[r2SCAN+rVV10] slab model of the orthorhombic Pca21 ZrO2 (111) surface (free-standing, 5 cation layers), polar axis [001], H2O-covered surfaces (6 H2O/46 Å² each) (remark: not checked against measurements; includes the effect of the field from its faces' net charge): excess stress per face along the cell's 7.17 Å edge (positive if tensile) = -1.17 N/m, excess stress per face perpendicular to the cell's 7.17 Å edge (positive if tensile) = -0.08 N/m, magnitude of the shear excess stress per face along the cell's 7.17 Å edge = 0.29 N/m